Simulation summary

| Compound | Space group | System | Functional | Remark | E_surf [J/m2] | lab value |
|---|---|---|---|---|---|---|
| cubic PdSe2(001) | Pa-3 | film thickness 9.3 Å | PBE | - | 0.21 | - |
| rhombohedral ScAlAs2(11-20) | R-3m | film thickness 3.8 Å | optB86b-vdW | doubtful: it includes the strain energy of another functional's geometry | 0.87 | - |
| trigonal HfZr2S6(10-10) | P-3m1 | film thickness 8.1 Å | rVV10 | doubtful: it includes the strain energy of another functional's geometry | 0.33 | - |
| orthorhombic BaHfTe3(100) | Pnma | film thickness 12.0 Å | PBEsol | - | 0.45 | - |
| layered hexagonal AlN(0001) | - | film thickness 8.4 Å | PET-OMat-S (machine-learned potential) | - | 0.75 | - |
| inverse Heusler Mn2RuSi(110) | F-43m | film thickness 4.1 Å | PBEsol | doubtful: it includes the strain energy of another functional's geometry | 2.82 | - |
| IrPtGe2 | Pmn21 | (100) surface, 5.5 Å film | SevenNet-0 (machine-learned potential) | - | 1.02 | - |
| cubic YSn3(111) | - | film thickness 5.4 Å | PBEsol | - | 0.64 | - |
| trigonal AlGaAs2(11-20) | P3m1 | film thickness 4.0 Å | PBE+D3(BJ) | doubtful: it includes the strain energy of another functional's geometry | 0.75 | - |
| orthorhombic SiO2(110) | C2221 | film thickness 4.3 Å | non-SCC DFTB (tight binding) | - | 0.71 | SiO2 (phase not stated): mean surface energy = 0.287 J/m² (surface free energy in vacuo) |
| monoclinic NaAuO2(100) | C2/m | film thickness 8.9 Å | LDA | doubtful: it includes the strain energy of another functional's geometry | 0.35 | - |
| orthorhombic MgCuO2(100) | Pmn21 | film thickness 9.9 Å | PBEsol | - | 1.08 | - |
| MnFe3 | P-6m2 | (11-20) surface, 6.1 Å film | PBEsol | doubtful | 4.09 | - |
| B4N2AsP | R3m | (11-20) surface, 7.4 Å film | BLYP | doubtful: it includes the strain energy of another functional's geometry | -0.34 | - |
| orthorhombic Hf2CN(010) | Pmmn | film thickness 9.2 Å | MACE-MPA-0 (machine-learned potential) | - | 1.79 | - |
| CoPd | R-3m | (11-20) surface, 5.4 Å film | LDA | doubtful: it includes the strain energy of another functional's geometry | 2.38 | - |
| orthorhombic MgZnO2(100) | Pmn21 | film thickness 6.5 Å | rigid-ion Morse (force field) | - | 1.27 | - |
| bcc W(110) | - | film thickness 8.9 Å | MEAM (force field) | - | 3.38 | W (bcc, Im-3m): mean surface energy = 2.8 J/m² |
| alpha-V2O5 | Pmmn | (010) surface, 11.6 Å film | LDA | - | 0.89 | - |
| hexagonal CoCu(11-20) | P-6m2 | film thickness 12.3 Å | PET-OMat-S (machine-learned potential) | - | 1.96 | - |
| hexagonal BiPd(10-10) | P63/mmc | film thickness 11.2 Å | PW91 | doubtful: it includes the strain energy of another functional's geometry | 0.66 | - |
| monoclinic Ge2SiN4(010) | P21/m | film thickness 4.6 Å | PBEsol | - | 2.46 | - |
| wurtzite-derived MgGeN2(100) | - | film thickness 5.5 Å | PBEsol | - | 1.64 | - |
| monoclinic VMoGe4(100) | P21/m | film thickness 6.3 Å | PET-MAD-S 1.6 (machine-learned potential) | - | 1.75 | - |
| rock-salt MgS(110) | - | film thickness 7.3 Å | r2SCAN+D3(BJ) | doubtful: it includes the strain energy of another functional's geometry | 1.18 | - |
| rhombohedral CdCoTe2(11-20) | R3m | film thickness 6.4 Å | MACE-MPA-0 (machine-learned potential) | not the ground state | 0.15 | - |
| monoclinic Cr2TiS4(001) | C2/m | film thickness 10.6 Å | AM05 | doubtful: it includes the strain energy of another functional's geometry | 0.37 | - |
| tetragonal HfTiC2(110) | P4/mmm | film thickness 4.5 Å | PBE | doubtful: it includes the strain energy of another functional's geometry | 1.75 | - |
| face-centered cubic Pd(111) | - | film thickness 17.9 Å | revPBE | doubtful: it includes the strain energy of another functional's geometry | 1.28 | Pd (fcc, Fm-3m): mean surface energy = 2.1 J/m² |
| cubic MnPtSb(110) | F-43m | film thickness 11.0 Å | BLYP | doubtful: it includes the strain energy of another functional's geometry | 0.71 | - |
| fcc Ni(110) | - | film thickness 3.7 Å | EAM (force field) | - | 2.01 | Ni (Fm-3m): mean surface energy = 1.9 J/m² (solid-vapour, near melting point) |
| InTaS2Se2 | P21/c | (001) surface, 6.3 Å film | PET-OMAD-S (machine-learned potential) | - | 0.32 | - |